formula; space group; case; theory; remark; result
SiO2 on Si0.75Ge0.25(001) coherently strained to Si; -; Si dangling bond (backed by two Si and one Ge, a centre of the Pb family) near the interface, 0.9 Å into the Si0.75Ge0.25 from interface 1, total charge 0, reaction: Si• + H2O → Si-OH + H; r²SCAN+rVV10; "one path at one site in one model; the released atom ends up bonded, not free; not checked against measurements"; "ΔEIS vs. DB⁰ + H2O(g) -0.51 eV; ETS relative to neutral DB + H2O(g) 0.49 eV"
MoOCl2(AsH3) + O⁻ channel of DEA to gaseous MoO2Cl2(AsH3); -; -; B2GP-PLYP-D3(BJ)//ωB97X-D3(BJ); "not checked against measurements; a ground state's spin is unsure"; thermodynamic threshold energy at 0 K 4.53 eV
InGaZnO4 in a low-density amorphous state at 5.24 g/cm³; -; "O atom (bonded to 1 In, 1 Ga and 1 Zn; 2.90 Å from the defect) at an O vacancy holding one H (charge -1; as H on metal; the missing O was bonded to 2 In, 1 Ga and 1 Zn; nearest metals Zn at 1.8 Å, Ga at 1.9 Å, In at 2.0 Å, In at 2.6 Å and In at 3.8 Å)"; r2SCAN; "such values missed their lab check; a learned potential made the glass; it may ionize in a larger cell; metals trap two of the electrons, and in HSE06 such forms are almost never as stable as charge +1"; "¹⁷O quadrupole coupling constant (C_Q) 5.24 MHz; electric field gradient asymmetry parameter 0.36"
Cl at the coincidence interface of Ir(111) with N-terminated TiN(111); -; one solute atom per 1.02 nm², matched at 16:13 surface cells, rotated by 13.9°, TiN strained by 0.8% and 0.8%; r2SCAN; "not checked against measurements; an idealized interface, with no sites tried inside the TiN"; E_seg,FS (solute, bulk Ir substitutional site to TiN fracture surface, negative if bound) -6.39 eV
Cu(111): C2H2* → 2 CH*; -; -; optB88-vdW//rev-vdW-DF2; not checked against measurements; reaction energy with each species adsorbed separately 1.81 eV
gas-phase bond fission of SiHCl3 yielding SiCl3 + H; -; -; B2GP-PLYP-D3(BJ)//ωB97X-D3(BJ); not checked against measurements; bond dissociation energy D_0 3.80 eV
reaction ring-C6* → chain-C6* on Al/Ni-terminated NiAl(110); -; chain-C6: a chain of bare carbon atoms, ring-C6: a ring of bare carbon atoms; optB88-vdW//rev-vdW-DF2; the same calculation in rev-vdW-DF2 missed its lab check; activation energy (Ea) relative to the adsorbed reactant state 0.75 eV
(111)-oriented Mo1 Si2 surface; #139; Mo atom 1.64 Å below the outermost atom of a relaxed 16.3 Å thick C11b slab, (1×1) surface unit cell, cleaved between layers 0.37 Å apart, silicon-terminated top and bottom; r2SCAN; -; "out-of-plane displacement Δz from the bulk site (positive outward) -0.11 angstrom; in-plane displacement from the bulk position 0.03 angstrom; partial charge from Bader analysis 0.14 e; minimum Mo-Si distance 2.495 angstrom"
bare rutile SnO2(110); -; reaction SiMe3(NMe2) → SiMe3* + NMe2* (dissociative adsorption), 1.29 nm² cell; HSE06-D3(BJ)//r²SCAN+rVV10; "not checked against measurements; sensitive to the slab's thickness"; pre-reaction adsorption energy, negative when bound -1.82 eV
the gas-phase reaction Hf(NMe2)3(OEt) → HfH(NMe2)3 + MeCHO; -; -; ωB97M(2)//PBE0-D3(BJ); "not checked against measurements; the saddle lies below the separated products; a lower saddle may have been missed"; enthalpy of activation at 298 K (one step) 205.1 kJ mol⁻¹
gas-phase dissociative electron attachment e⁻ + Me2O → OCH3⁻ + CH3; -; parent molecule: dimethyl ether; r²SCAN-D4//ωB97X-D3(BJ); not checked against measurements; thermodynamic threshold energy at 0 K 1.75 eV
an adatom of Br on free-standing monolayer 2H-WS2; -; -; HSE06; such sites, shapes and spins missed their lab check; "z(Br) − z(outer atomic plane), charge state q = 0 2.65 angstrom; Bader charge of the Br atom in charge state 0 -0.22 e; net spin polarization N_↑ − N_↓ in the -1 charge state 0.0 Bohr magnetons; d(Br–S) to the nearest neighbour at q = -1 3.24 angstrom; z(Br) − z(outer atomic plane), charge state q = -1 2.69 angstrom; Bader charge of the Br atom in charge state -1 -0.71 e"
AlCl3 on GaN(0001) terminated by a 3:1 mix of OH and H2O on the top Ga atoms; -; intact molecule, surface coverage 0.95 nm^-2; rev-vdW-DF2//r²SCAN+rVV10; "not checked against measurements; the slab has an unscreened polarization field; the surface is metastable, as it has a lower form; a bond of the surface opens"; adsorption energy per half Al2Cl6 molecule consumed, free Al2Cl6 as reference -1.91 eV
interstitial Cu in amorphous SiO2; -; defect charge +1, ensemble average over cells; r2SCAN; "this method missed its lab check; a learned potential made the glass"; activation barrier for moving 10 Å from the ground-state site 0.75 eV
bare Si(100) in the p(2×2) buckled-dimer reconstruction; -; "C atom (in C4H10AlO; bonded to H, O and 2 C) of reacted AlMe2(OiPr) (split into C4H10AlO (on Si) and CH3 (on Si)), 0.85 nm⁻² coverage"; r²SCAN on r²SCAN+rVV10 geometries; other products may be lower; C Bader charge (ground state) 0.38 e
3C-SiC; F-43m; W on Si's site, charge +2, no free-carrier scattering, 1e20 defects/cm³, 300 K, relaxation-time approximation; r²SCAN + T-matrix and Boltzmann transport; "this method missed its lab check on dopants that give free carriers; the defect's scattering is probably a little low"; "frequency below which phonons carry 50% of the heat 2.7 THz; Λph at 50% cumulative κph 280 nm"